When LiO4V3 (space group Pmmm) is calculated with r2SCAN+U, the enthalpy of formation is -2.31 eV per atom.
We ran HSE06 hybrid DFT on LuYO2Cl2 (space group Pmmn) and found that its calculated direct gap E_g^dir is 6.18 eV.
We ran r2SCAN+rVV10 on Cs2Rb2BeP2 (space group R-3m) and found that its enthalpy of formation is -0.50 eV per atom.
We ran r2SCAN+U on Mn2O6SnV (space group P1) and found that its maximum local magnetic moment is 4.16 μB, its μ_0M is 0.00 T and its ferromagnetic stabilization energy relative to the lowest competing magnetic order is -4.6 meV per magnetic atom.
We ran r2SCAN meta-GGA on B2Na3Nb3O12 (space group Cm) and found that its enthalpy of formation is -2.69 eV per atom.
We ran r2SCAN meta-GGA on Al3C4Er2 (space group P6_3/mmc) and found that its volume is 13.0 Å^3/atom.
When SrLaNiFeO6 (space group R3) is calculated with r2SCAN+U, the net magnetic moment μ is 0.50 μB per atom.
We ran HSE06 hybrid DFT on AuSe4TaTl2 (space group C2) and found that its calculated direct gap E_g^dir is 2.20 eV.
When Cl7Cs3Ni2 (space group I4/mmm) is calculated with GGA-PBE, the density is 3.78 g/cc, the energy relative to competing phases is 62 meV per atom and the cohesive energy is 3.13 eV per atom.
When KLaO2 (space group P6_3/mmc) is calculated with HSE06 hybrid DFT, the calculated energy gap is 4.69 eV.
We ran r2SCAN meta-GGA on TiCuSi (space group P-62m) and found that its B_0 is 152 GPa.
We ran r2SCAN meta-GGA on C4CdN4Ni (space group I4/mmm) and found that its volume is 19.1 Å^3/atom.